Formula  Symmetry  System  lab value  Theory  Result
orthorhombic O7TeV2  P212121  -  -  DFT-r2SCAN  calculated density 3.40 g/cm³; formation energy ΔE_cp relative to the most competing phases 23 meV atom⁻¹; cohesion energy 5.18 eV per atom
tetragonal O8PSYZn  I-4m2  -  -  DFT-r2SCAN  calculated density 4.19 g/cm³; formation energy ΔE_cp relative to the most competing phases 82 meV atom⁻¹; cohesion energy 5.24 eV per atom
In7Ga8SbP16  C2  no spin  -  r2SCANh  calculated density 4.48 g/cm³
triclinic CrFe2O12V3  P-1  -  -  r2SCAN+U  calculated density 3.67 g/cm³; formation energy ΔE_cp relative to the most competing phases 2 meV atom⁻¹
cubic Al7Ca6Pd16  Fm-3m  -  -  DFT-r2SCAN  calculated density 7.01 g/cm³; formation energy ΔE_cp relative to the most competing phases 7 meV atom⁻¹; cohesion energy 4.39 eV per atom; D(E_F) 0.44 per eV per atom
monoclinic Li5Se49Ta24  Cm  -  -  r2SCAN+rVV10  calculated density 8.00 g/cm³; formation energy ΔE_cp relative to the most competing phases 22 meV atom⁻¹; cohesion energy 5.35 eV per atom; D(E_F) 0.36 per eV per atom
monoclinic MoPd2  C2/m  -  -  DFT-r2SCAN  calculated density 11.36 g/cm³; formation energy ΔE_cp relative to the most competing phases 88 meV atom⁻¹; cohesion energy 4.60 eV per atom; D(E_F) 0.75 per eV per atom
orthorhombic Ge5Sc  Cmcm  non-spin-polarized  -  DFT-r2SCAN  calculated density 6.00 g/cm³; cohesion energy 4.01 eV per atom; D(E_F) 0.385 per eV per atom
hexagonal C3Ta2W  P63mc  -  -  DFT-r2SCAN  calculated density 14.78 g/cm³; formation energy ΔE_cp relative to the most competing phases 56 meV atom⁻¹; cohesion energy 8.25 eV per atom; D(E_F) 0.12 per eV per atom
tetragonal Ba5F2Nb16O23  I4/mmm  -  -  DFT-r2SCAN  calculated density 6.82 g/cm³; formation energy ΔE_cp relative to the most competing phases 43 meV atom⁻¹; cohesion energy 6.60 eV per atom; D(E_F) 0.21 per eV per atom
triclinic F11NbOSn3  P1  -  -  DFT-r2SCAN  calculated density 4.34 g/cm³; formation energy ΔE_cp relative to the most competing phases 30 meV atom⁻¹; cohesion energy 4.55 eV per atom
WC-type tantalum mononitride  -  -  TaN (hexagonal, P-62m): cohesive energy 7.8 eV per atom (atomization enthalpy at 298 K, thermochemical cycle); TaN (ε, hexagonal, P-62m): density 13800 kg/m³  DFT-r2SCAN  calculated density 15.03 g/cm³; formation energy ΔE_cp relative to the most competing phases 22 meV atom⁻¹; cohesion energy 7.71 eV per atom
monoclinic ordered W0.5Mo1.5C  Pc  -  -  DFT-r2SCAN  calculated density 11.05 g/cm³; formation energy ΔE_cp relative to the most competing phases 20 meV atom⁻¹; cohesion energy 6.79 eV per atom; D(E_F) 0.52 per eV per atom
monoclinic Li2Ni23O24  P2/m  -  -  DFT-r2SCAN  calculated density 6.62 g/cm³; formation energy ΔE_cp relative to the most competing phases 34 meV atom⁻¹; cohesion energy 4.83 eV per atom
rhombohedral CdIn4P4Se  R3m  -  -  r2SCAN+rVV10  calculated density 4.94 g/cm³; formation energy ΔE_cp relative to the most competing phases 11 meV atom⁻¹; cohesion energy 3.30 eV per atom
orthorhombic MoPt2  Immm  -  -  DFT-r2SCAN  calculated density 17.81 g/cm³; formation energy ΔE_cp relative to the most competing phases -70 meV atom⁻¹; cohesion energy 6.05 eV per atom; D(E_F) 0.60 per eV per atom
rhombohedral BiCsTe2  R-3m  -  -  r2SCAN+rVV10  calculated density 6.14 g/cm³; formation energy ΔE_cp relative to the most competing phases -25 meV atom⁻¹; cohesion energy 2.83 eV per atom
orthorhombic BeNi3Si2  Pnma  -  -  DFT-r2SCAN  calculated density 6.10 g/cm³; formation energy ΔE_cp relative to the most competing phases 137 meV atom⁻¹; cohesion energy 4.90 eV per atom; D(E_F) 0.27 per eV per atom
rhombohedral CdSn4Te5  R-3m  -  -  r2SCAN+rVV10  calculated density 6.60 g/cm³; cohesion energy 3.08 eV per atom; D(E_F) 0.012 per eV per atom
tetragonal As4Ga3Rh2  P-4m2  -  -  r2SCAN+rVV10  calculated density 6.43 g/cm³; cohesion energy 3.94 eV per atom; D(E_F) 0.453 per eV per atom
tetragonal AlBeLiMgTe4  I-4  -  -  r2SCAN+rVV10  calculated density 4.21 g/cm³; formation energy ΔE_cp relative to the most competing phases 20 meV atom⁻¹; cohesion energy 3.39 eV per atom
orthorhombic AlOsTi2  Pmma  -  -  DFT-r2SCAN  calculated density 8.58 g/cm³; D(E_F) 0.604 per eV per atom
tetragonal SiTaZr2  P42/n  -  -  DFT-r2SCAN  calculated density 8.47 g/cm³; formation energy ΔE_cp relative to the most competing phases 118 meV atom⁻¹; cohesion energy 6.51 eV per atom; D(E_F) 0.72 per eV per atom
tetragonal BaRu3Zr2  P4/mmm  -  -  DFT-PBEsol  calculated density 9.06 g/cm³; formation energy ΔE_cp relative to the most competing phases 259 meV atom⁻¹; D(E_F) 0.59 per eV per atom